Calculated properties

Calculations on V_O defect in amorphous InGaZnO₄ with a low density of 5.24 g/cm³ (structure 8, 168 atoms per cell) with HISS + transition-state theory with r2SCAN prefactors (remark: a learned potential made the glass; not checked against measurements) yield a log10 of the defect's diffusivity in cm²/s (at 100 °C, Fermi level at the conduction band minimum, with trapping at charge 0) of -31.4, a log10 of the defect's diffusivity in cm²/s (at 200 °C, Fermi level at the conduction band minimum, with trapping at charge 0) of -24.9, a log10 of the defect's diffusivity in cm²/s (at 300 °C, Fermi level at the conduction band minimum, with trapping at charge 0) of -20.7 and a log10 of the defect's diffusivity in cm²/s (at 400 °C, Fermi level at the conduction band minimum, with trapping at charge 0) of -17.8.